First-principles data

A Cu-for-Zn substitution in ZnTa₂N₄ (space group I4₁/amd) (1-in-4 replacement) was studied in r²SCAN+D3(BJ)-ATM, where its substitution energy equals 2.29 eV.
A W-for-In substitution in hexagonal YInO₃ (space group P6₃cm) (1-in-6 replacement) was studied in r²SCAN+D3(BJ)-ATM, where its substitution energy equals 1.15 eV.
HfMoSb₄ (space group Cm) was studied in PBE0-1/3 (remark: doubtful), where its computed largest eigenvalue gap in the neighborhood of the Fermi level equals 1.109 eV and its computed HOMO-LUMO energy gap ΔEHL equals 1.109 eV.
half-Heusler TiPtGe (space group F-43m) was studied in HSE, where its volume equals 17.4 Å³ per atom.
Within GGA-PBEsol, the Ta₄IrCo (1 0 1) surface (space group P4/mcc) (film thickness 5.9 Å) is found to have an electronic density of states near the Fermi level (within about 0.2 eV) of 1.120 states/eV per atom.
Within vdW-DF3-opt1, the Ta₂AuAl (1 0 0) surface (space group I4/mmm) (film thickness 3.9 Å) is found to have an electronic density of states near the Fermi level (within about 0.2 eV) of 1.064 states/eV per atom.
A Br-for-N substitution (site 2 of 2) in cubic Mg₃N₂ (1-in-16 replacement) was studied in mBEEF (remark: doubtful), where its net spin magnetic moment per cell equals 0.445 μB and its largest atomic spin magnetic moment equals 0.007 μB.
Within r²SCAN+SOC, a Sn-for-Ga substitution in Rh₇Ga (space group Fm3̄m) (1-in-4 replacement) is found to have a substitution energy of 0.37 eV.
the Ruddlesden-Popper Sr₃Fe₂O₆ (1 0 1) surface (film thickness 7.5 Å) was studied in r²SCAN (remark: not the ground state), where its valence band maximum below the vacuum level equals 3.57 eV.
RbTlCdSe₂ (space group C2/m) was studied in PBEsol+D3(BJ), where its electron effective mass equals 0.59 m0.
Zr substituting for Ba (6-fold site) in Ba3V2O8 (space group R-3m) (8.33% Zr) was studied in r²SCAN+D3(BJ)-ATM, where its net spin magnetic moment per cell equals 2 μB.
Within r²SCAN, Ti₃Nb₃GeSi₂ (space group P6̄2m) is found to have a lattice parameter a of 6.848 Å, a cell parameter along the c axis of 3.558 Å, a ρ_calc of 6.333 g/cm3, an average nearest-neighbour interatomic distance of 2.594 Å and a mean separation ⟨d⟩ between niobium and its 11 closest neighbors of 2.882 Å.
Within vdW-DF, the tetragonal CaCl₂ (1 0 1) surface (film thickness 3.5 Å) is found to have an electron affinity of 2.31 eV.
Within vdW-DF2, ordered Cd₀.₅Hg₀.₅BeTe₂ (space group I4̄2m) is found to have a heat of formation of -0.23 eV per atom.
Within LDA+U, the LiNbO3-type MgTiO₃ (112̄0) surface (space group R3c) (film thickness 5.1 Å) is found to have a surface energy γ of 1.70 J/m^2.
Within r²SCAN, the Ga₂SbS₄ (1 0 0) surface (space group I4/m) (film thickness 7.2 Å) is found to have an electronic density of states near the Fermi level (within about 0.2 eV) of 0.694 states/eV per atom.
A Zn-for-Ga substitution (4-fold site) in Y₂PdGa₂ (space group C2/m) (with 25% zinc) was studied in AM05, where its electronic density of states near the Fermi level (within about 0.4 eV) equals 0.771 states/eV per atom.
Within r²SCAN, a film, in (010) orientation, of PtNi₂ (~11 Å thick, outermost Ni replaced by Co) is found to have an E_vac − EF of 5.04 eV.
the Al₂NP (1 1 0) surface (space group Pmc2₁) (film thickness 12.0 Å) was studied in r²SCAN+D3(BJ)-ATM, where its valence band maximum below the vacuum level equals 5.46 eV.
the Ag₅Cu (0 1 0) surface (space group Amm2) (film thickness 8.4 Å) was studied in HSE, where its computed band gap equals 0.00 eV.
Sc2Pt10SiGe (space group I4/mmm) was studied in HSE, where its computed band gap equals 0.00 eV.
Within r²SCAN, a neutral O interstitial in AgIn₂ (space group Fm3̄m) (Ag-rich case, periodic cell with 24 atoms) (remark: doubtful) is found to have a defect formation energy of -1.08 eV.
the Ti₄AuC₂Sb (112̄0) surface (space group P6̄m2) (film thickness 6.2 Å) was studied in GGA-PBEsol, where its electronic density of states near the Fermi level (within about 0.2 eV) equals 0.698 states/eV per atom.
A neutral O-site vacancy (site 1 of 2) in La₂YLuO₆ (space group R3) (30-atom cell, chemical potentials of the pure elements) was studied in r²SCAN (remark: doubtful: the cell isn't fully relaxed), where its defect formation energy equals 6.88 eV.
ordered MnRu₂Sb₀.₅As₀.₅ (space group P4/mmm) was studied in PBEsol+DMFT, where its largest paramagnetic-state d-shell local moment at long times equals 3.636 μB and its maximum instantaneous local moment of a d shell equals 3.772 μB.
Within GGA-PBEsol, a neutral Ba-site vacancy (site 3 of 3) in Ba₃LaS₄ (space group P2/c) (32-atom cell, chemical potentials of the pure elements) is found to have a defect formation energy of 2.97 eV.
Sc₃PdPt₂Sn₃ (space group P6̄2m) was studied in PET-OMAD-S (machine-learned potential), where its volume equals 18.9 Å³ per atom.
A Zn-for-Zr substitution in K2NiF4-type Ba₂ZrO₄ (1-in-5 replacement) was studied in r²SCAN+D3(BJ)-ATM, where its net spin magnetic moment per cell equals 2 μB and its largest atomic spin magnetic moment equals 0.404 μB.
Within GGA-PBEsol, a neutral Zn antisite on the La site in LaZn₂Al₂ (space group I4/mmm) (25-atom cell, chemical potentials of the pure elements) is found to have a defect formation energy of 3.84 eV.
Within GGA-PBEsol, the CsLiCd₃O₄ (0 1 0) surface (space group Cm) (film thickness 5.6 Å) is found to have a valence band maximum below the vacuum level of 4.58 eV.
Within MACE-MPA-0 (machine-learned potential), a Te-for-Nb substitution in M-YNbO₄ (1-in-8 replacement) is found to have a substitution energy of 6.32 eV.
Within r²SCAN, the TaVRuAl (1 1 0) surface (space group F4̄3m) (film thickness 8.7 Å) is found to have an E_vac − EF of 4.64 eV.